CaAl<sub>2</sub>P<sub>2</sub> (P6<sub>3</sub>/mmc, hexagonal), 300 K; r²SCAN; phonon frequency at which cumulative κ<sub>lat</sub> reaches 50% of the total: 117 cm⁻¹; phonon frequency at which cumulative κ<sub>lat</sub> reaches 90% of the total: 207 cm⁻¹
InAl3Sb4 (P-43m); r2SCAN+rVV10; average linear coefficient of thermal expansion (CTE) at 100 K: 1.5 10⁻⁶/K; average linear coefficient of thermal expansion (CTE) at 200 K: 3.9 10⁻⁶/K; average linear coefficient of thermal expansion (CTE) at 300 K: 4.7 10⁻⁶/K; average linear coefficient of thermal expansion (CTE) at 400 K: 5.1 10⁻⁶/K; average linear coefficient of thermal expansion (CTE) at 500 K: 5.2 10⁻⁶/K; average linear coefficient of thermal expansion (CTE) at 700 K: 5.4 10⁻⁶/K
Sr<sub>3</sub>CaSe<sub>4</sub> (Cmmm, orthorhombic); r2SCAN+rVV10; d<sub>NN</sub>(Ca–Se): 3.03 Å; d<sub>NN</sub>(Sr–Se): 3.08 Å
KMnPO<sub>3</sub>F<sub>3</sub> (P2<sub>1</sub>/c, monoclinic), 300 K; r2SCAN+U; lattice thermal conductivity κ<sub>L</sub> in the a direction: 1.6 W/m·K; κ<sub>L</sub> along b: 0.69 W/m·K; c-axis phonon thermal conductivity k<sub>ph</sub>: 1.8 W/m·K
Ba4Te3S (Pmmm); r2SCAN+rVV10; rms vibrational amplitude of barium along a single axis at T = 0 K: 0.042 Å; rms vibrational amplitude of tellurium along a single axis at T = 0 K: 0.042 Å; rms vibrational amplitude of sulfur along a single axis at T = 0 K: 0.064 Å
BiMg<sub>2</sub>InO<sub>6</sub> (R3, rhombohedral); r²SCAN (remark: signs depend on the cell's orientation); electro-optic coefficient r<sub>13</sub>: 2.85 pm/V; electro-optic coefficient r<sub>11</sub>: -1.64 pm/V; electro-optic coefficient r<sub>33</sub>: -1.30 pm/V; electro-optic coefficient r<sub>22</sub>: 1.16 pm/V; electro-optic coefficient r<sub>41</sub>: 0.14 pm/V; electro-optic coefficient r<sub>51</sub>: 0.01 pm/V
LaNb<sub>7</sub>O<sub>12</sub> (P2<sub>1</sub>/c, monoclinic), negative charge carriers (e⁻); HSE; (S²σ/τ)_max at T = 300 K: 5.2 ×10¹⁰ W/(m K² s); (S²σ/τ)_max at T = 600 K: 6.7 ×10¹⁰ W/(m K² s); (S²σ/τ)_max at T = 900 K: 7.2 ×10¹⁰ W/(m K² s)
K3LiSi4 (Pnma); r²SCAN; maximum phonon frequency: 499 cm⁻¹; highest zone-centre LO frequency: 498 cm⁻¹; phonon band center: 193 cm⁻¹; T<sub>D</sub> derived from the average phonon frequency: 371 K; largest gap in the phonon spectrum: 79 cm⁻¹; energy of zero-point lattice vibrations: 36.0 meV atom⁻¹